Computed values

| Compound | Space group | System | Functional | Remark | Result | lab value |
|---|---|---|---|---|---|---|
| Pd5ZnSe | P4/mmm | Ag substituting for Pd (12-fold site), 1 in 20 | PBEsol | - | a 3.943 Å; length of lattice vector c 6.902 Å; mean distance between the dopant and its 12 nearest neighbours 2.766 Å; volume change per atom 0.618 % | - |
| NiAs-type AlP(10-10) surface | - | 15.5-Å-thick slab | r2SCAN | - | average nearest-neighbor distance 2.485 Å; z_max − z_min of the slab's atomic positions 14.65 Å; separation of the closest pair of atoms 2.441 Å | - |
| TiTaW2Mo4 | R-3m | Nb_Ti, dopant: Nb, 25% | r2SCAN+rVV10 | - | density of states within about 0.4 eV of the Fermi energy 0.575 states/eV per atom | - |
| SiO2 | Ibam | Re_Si (site 1 of 2), 1 of 12 replaced | LDA | - | calculated largest gap near EF 2.945 eV; calculated ε(lowest unoccupied) − ε(highest occupied) 0.553 eV | undoped SiO2 (phase not stated): band gap 9.0 eV (300 K) |
| Mg3Pd | P63cm | O_i×, simulation box of 24 atoms | r2SCAN+D3(BJ)-ATM | - | density of states within about 0.4 eV of the Fermi energy 0.365 states/eV per atom | - |
| Mg6Rh2Pd | P-3m1 | Ag_Mg (next to 3 Mg, 1 Pd and 3 Rh), 1 of 24 replaced | r2SCAN+D3(BJ) | - | density of states within about 0.4 eV of the Fermi energy 0.288 states/eV per atom | - |
| SrAg3Ga | I4mm | V_Ga×, 25-atom host supercell, chemical potentials taken from the elemental phases | HSE06 | doubtful: it includes the strain energy of another functional's geometry | formation energy E_f -0.34 eV | - |
| Li3Al2GaO6 | C2/m | - | LDA | doubtful: it includes the strain energy of another functional's geometry | mixing enthalpy with respect to R-3m LiAlO2 and R-3m LiGaO2 8.111 meV per atom | - |
| FrZnAs | P-6m2 | Ag substituting for Zn, 1 in 12 | PBEsol | - | density of states within about 0.4 eV of the Fermi energy 0.170 states/eV per atom | - |
| Mg2Ga3AlO8 | C2/m | neutral Mg vacancy, 28-atom cell | r2SCAN | - | mean outward relaxation of the nearest neighbours around the defect 0.107 Å; maximum atomic displacement in the host lattice 0.167 Å | - |
| CuBiO3 | - | (100) slab, thickness: approx. 10 Å, indexing: ordered cell, substitution: As for outermost Bi | PBEsol | - | VBM depth below vacuum 6.49 eV | - |
| TiPd4(110) surface | I4/m | 4.4-Å-thick slab | PBEsol+DMFT | - | maximum long-time d-shell magnetic moment in the paramagnetic phase 0.335 Bohr magnetons; maximum instantaneous local moment of a d shell 1.563 Bohr magnetons; mass enhancement m*/m 1.200 | - |